Simulation summary

1. wurtzite ZnO in P63mc, Pd migration by the interstitial mechanism, path: the lowest for long-range travel, charge 0: DFT-PBEsol (remark: a rival form or path lies close; not checked against measurements) migration volume (positive if pressure raises the barrier) 0.2 Å3, rate of change of the diffusion barrier with equibiaxial tensile strain in the (001) plane -9 meV/%, (∂Em/∂ε)_min over orientations, uniaxial stress along [100], tension positive -6 meV/%, largest (most positive) strain coefficient of the migration energy among orientations, under uniaxial tension along [100] 4 meV/%
2. tetragonal GeO2, vacancy-mediated Cl diffusion on the O sublattice, path: the lowest for long-range travel, charge +3: DFT-r2SCAN (remark: the pair may not be bound; a rival form or path lies close; not checked against measurements) migration volume (positive if pressure raises the barrier) 1.9 Å3, rate of change of the diffusion barrier with equibiaxial tensile strain in the (001) plane -20 meV/%, (∂Em/∂ε)_min over orientations, uniaxial stress along [100], tension positive -40 meV/%, largest (most positive) strain coefficient of the migration energy among orientations, under uniaxial tension along [100] 30 meV/%
3. cubic BN, interstitial Si diffusion, path: the lowest for long-range travel, charge +2: DFT-HSE06 (remark: a rival form or path lies close; not checked against measurements) migration volume (positive if pressure raises the barrier) -1.6 Å3, strain derivative of the migration barrier for biaxial strain in the (001) plane (tensile positive), minimum over orientations 7 meV/%, dE_m/dε for in-plane biaxial strain, (001) plane (ε > 0 in tension, max. over orientations) 157 meV/%, (∂Em/∂ε)_min over orientations, uniaxial stress along [110], tension positive -103 meV/%, largest (most positive) strain coefficient of the migration energy among orientations, under uniaxial tension along [110] 174 meV/%
4. bcc W, vacancy-mediated Zr diffusion on the W sublattice, path: the lowest for long-range travel: DFT-PBEsol (remark: this method missed its lab check) migration volume (positive if pressure raises the barrier) 0.6 Å3, strain derivative of the migration barrier for biaxial strain in the (110) plane (tensile positive), minimum over orientations -71 meV/%, dE_m/dε for in-plane biaxial strain, (110) plane (ε > 0 in tension, max. over orientations) 55 meV/%, (∂Em/∂ε)_min over orientations, uniaxial stress along [100], tension positive -10 meV/%, largest (most positive) strain coefficient of the migration energy among orientations, under uniaxial tension along [100] 4 meV/%
5. theta-TaN in P-6m2, #187, vacancy-mediated C diffusion on the N sublattice, path: the lowest for long-range travel within one plane: DFT-PBEsol (remark: a rival form or path lies close; a doubtful electronic state; not checked against measurements) migration volume (positive if pressure raises the barrier) 2.0 Å3, rate of change of the diffusion barrier with equibiaxial tensile strain in the (001) plane -183 meV/%, (∂Em/∂ε)_min over orientations, uniaxial stress along [100], tension positive -131 meV/%, largest (most positive) strain coefficient of the migration energy among orientations, under uniaxial tension along [100] 5 meV/%
6. zinc-blende GaSb in F-43m, #216, interstitial B diffusion, path: the lowest for long-range travel, charge +1: DFT-HSE06 (remark: a rival form or path lies close; not checked against measurements) migration volume (positive if pressure raises the barrier) 11.5 Å3, strain derivative of the migration barrier for biaxial strain in the (001) plane (tensile positive), minimum over orientations -73 meV/%, dE_m/dε for in-plane biaxial strain, (001) plane (ε > 0 in tension, max. over orientations) 13 meV/%, (∂Em/∂ε)_min over orientations, uniaxial stress along [110], tension positive -73 meV/%, largest (most positive) strain coefficient of the migration energy among orientations, under uniaxial tension along [110] 16 meV/%
7. zinc-blende InP, interstitial Al diffusion, path: the lowest for long-range travel, charge +1: DFT-r2SCAN (remark: a rival form or path lies close; this method missed its lab check) migration volume (positive if pressure raises the barrier) -5.0 Å3, rate of change of the diffusion barrier with equibiaxial tensile strain in the (001) plane 19 meV/%, (∂Em/∂ε)_min over orientations, uniaxial stress along [110], tension positive -24 meV/%, largest (most positive) strain coefficient of the migration energy among orientations, under uniaxial tension along [110] 43 meV/%
8. CaF2 in Fm-3m, Hf migration by the interstitial mechanism, path: the lowest for long-range travel, charge +2: DFT-PBEsol (remark: a rival form or path lies close; not checked against measurements) migration volume (positive if pressure raises the barrier) 12.1 Å3
9. cuprite (Cu2O), interstitial Ca diffusion, path: the lowest for long-range travel, charge +2: DFT-r2SCAN (remark: a rival form or path lies close; not checked against measurements) migration volume (positive if pressure raises the barrier) -10.7 Å3, strain derivative of the migration barrier for biaxial strain in the (001) plane (tensile positive), minimum over orientations -18 meV/%, dE_m/dε for in-plane biaxial strain, (001) plane (ε > 0 in tension, max. over orientations) 94 meV/%, (∂Em/∂ε)_min over orientations, uniaxial stress along [110], tension positive -38 meV/%, largest (most positive) strain coefficient of the migration energy among orientations, under uniaxial tension along [110] 43 meV/%
10. MgO in Fm-3m, #225, interstitial S diffusion, path: the lowest for long-range travel, charge 0: DFT-r2SCAN (remark: a rival form or path lies close; not checked against measurements) migration volume (positive if pressure raises the barrier) -0.1 Å3, strain derivative of the migration barrier for biaxial strain in the (001) plane (tensile positive), minimum over orientations -160 meV/%, dE_m/dε for in-plane biaxial strain, (001) plane (ε > 0 in tension, max. over orientations) 82 meV/%, (∂Em/∂ε)_min over orientations, uniaxial stress along [110], tension positive -160 meV/%, largest (most positive) strain coefficient of the migration energy among orientations, under uniaxial tension along [110] 39 meV/%
11. cubic Sc2O3, interstitial Pt diffusion, path: the lowest for long-range travel, charge +2: DFT-PBEsol (remark: a rival form or path lies close; not checked against measurements) migration volume (positive if pressure raises the barrier) 6.0 Å3, strain derivative of the migration barrier for biaxial strain in the (001) plane (tensile positive), minimum over orientations -146 meV/%, dE_m/dε for in-plane biaxial strain, (001) plane (ε > 0 in tension, max. over orientations) -28 meV/%, (∂Em/∂ε)_min over orientations, uniaxial stress along [110], tension positive -110 meV/%, largest (most positive) strain coefficient of the migration energy among orientations, under uniaxial tension along [110] 77 meV/%
12. Pt in Fm-3m, #225, vacancy-mediated Ag diffusion on the Pt sublattice, path: the lowest for long-range travel: DFT-PBEsol (remark: a rival form or path lies close; this method missed its lab check) migration volume (positive if pressure raises the barrier) 2.4 Å3, strain derivative of the migration barrier for biaxial strain in the (111) plane (tensile positive), minimum over orientations -60 meV/%, dE_m/dε for in-plane biaxial strain, (111) plane (ε > 0 in tension, max. over orientations) -8 meV/%, (∂Em/∂ε)_min over orientations, uniaxial stress along [100], tension positive -102 meV/%, largest (most positive) strain coefficient of the migration energy among orientations, under uniaxial tension along [100] 53 meV/%